[rev-vdW-DF2] tantalum disulphide, neutral sulfur vacancy in a sheet, 36-atom supercell (remark: doubtful): electron work function = 5.25 eV
[PBE] Ga5N4As in Cm: cell volume per atom = 13.7 Å³/atom
[PBEsol] beta-disilver telluride, (010) facet, 8.8 Å thin film: surface energy = 0.33 J/m^2
[LDA] Hf3TaS3Se5 in Pm, atomically thin sheet, 2-layer slab: electronic DOS in a window of about ±0.2 eV centered on the Fermi energy = 0.289 states/eV per atom
[LDA] 1T-titanium(IV) selenide in P-3m1, atomically thin sheet, 1-layer: cleaving energy = 0.33 J/m^2
[LDA] half-Heusler TiPtGe, (110) facet, 4.2 Å thin film: EA = 4.48 eV
[PBE0@PBE] PbSnSTe in R3m, (11-20) facet, 8.8 Å thin film: EA = 3.13 eV
[PW91] sinoite (disilicon dinitride oxide), (010) facet, 5.5 Å thin film: IP = 6.40 eV